Computed values

Compound & Symmetry & Case & Theory & Remark & Result \\
\hline
ordered Ba$_{0.5}$Sr$_{0.5}$(10-10) & P-3m1 & film thickness 3.7 Å & hybrid DFT (HSE06) & doubtful: it includes the strain energy of another functional's geometry & surface energy 0.34 J/m2 \\
UAu$_{2}$Sn & R-3m & Cu-on-Au substitution (Cu$_\text{Au}$), on 1 of 16 sublattice sites & DFT (LDA) & - & density of states within about 0.4 eV of the Fermi level 1.867 states/eV per atom; net spin moment of the cell 0.079 μB; largest spin moment on one atom 1.919 μB \\
cotunnite-type MnF$_{2}$(0 0 1) & Pnma & film thickness 13.7 Å & r2SCAN+rVV10 & not the ground state & ionization energy 6.03 eV \\
Zr$_{3}$C & R-3m & - & PET-MAD-S 1.6 (machine-learned potential) & - & shear modulus (Hill average) 64.13 GPa; Young's modulus (Hill average) 159.4 GPa; elastic constant C11 222.7 GPa; elastic constant C12 59.92 GPa; elastic constant C13 44.68 GPa; elastic constant C33 190.6 GPa \\